First-principles data

optB88-vdW predicts that Cs2AgRhCl6 in P-3m1 (remark: without LO-TO splitting) has a top zone-centre optical mode of 292 cm⁻¹. HSE06 predicts that Mo6Ti in No. 166 has a minimum optical phonon frequency ω_min at the Γ point (imaginary modes negative) of 182.5 cm⁻¹. PBEsol gives SnPtIrSc in No. 119 (remark: without LO-TO splitting) a top zone-centre optical mode of 278 cm⁻¹. SG4 gives In2GaAsSb2 in P3m1 (-0.75% biaxial strain in the (0001) plane) a V/N of 30.0 Å³ per atom. HSE06+D3(BJ) predicts that MoNbSSe3 in No. 156 has a N(E) within ~0.2 eV of EF of 0.339 states/eV per atom. MACE-MPA-0 (machine-learned potential) predicts that Al8CdCaO14 in No. 5 has a formation enthalpy of -3.03 eV per atom. r2SCAN+D3(BJ) gives Y2SH4 in No. 166 a calculated direct band gap of 1.690 eV. PBEsol predicts that TlCa2IO6 in No. 146 has a minimum optical phonon frequency ω_min at the Γ point (imaginary modes negative) of 64.03 cm⁻¹.